Computed values

* orthorhombic NiB(010) on a hexagonal K3Sb(10-11) substrate: r2SCAN+rVV10 with HSE06 band edges (remark: this method failed a lab check: a barrier's change between two metals on one substrate) Schottky barrier Φn -0.0614 eV, Schottky barrier Φp 0.930 eV
* cubic BaSnO3(100) covered by monoclinic Li3TaO4(001): r2SCAN+rVV10 with HSE06 band edges valence band lineup (Li3TaO4 measured from BaSnO3) -0.501 eV, conduction band lineup (Li3TaO4 measured from BaSnO3) 3.07 eV
* WO3(010) with an Os(0001) overlayer: r2SCAN+rVV10 with HSE06 band edges Schottky barrier Φn 0.0663 eV
* cubic RbCaF3(100) grown on rhombohedral SnSb2Te4(0001): r2SCAN+rVV10 interfacial work of separation 0.225 J m-2, shortest nearest-neighbour distance across the interface 3.41 Å, potential step due to the interface dipole -0.0800 eV